Simulation summary

Task: estimate the r2SCAN meta-GGA result for magnesium rhodium germanide (MgRhGe2) in Cmcm, #63.
Answer: first-stage gravimetric magnesium release capacity 8.9 %